DFT results

HSE06+D3(BJ) gives a •O≡Hf3 center near the interface of a-HfO$_2$ with single-layer WS$_2$ (d$_{int}$ = 1.5 Å (in a-HfO$_2$, from interface #2)) (remark: one site in one model; the defect moves or rebonds away from this site; this method missed its lab check) an ε(+1/-1) − E$_{VBM}$ (monolayer WS$_2$) of 0.15 eV, a transition level below conduction band of monolayer WS2 (+1/-1) of 1.91 eV, a Fermi level above the amorphous HfO$_2$ VBM at which charge states +1 and -1 have equal formation energy of 1.49 eV and an E$_C$ − E$_t$ (+1/-1, a-HfO$_2$) of 4.06 eV.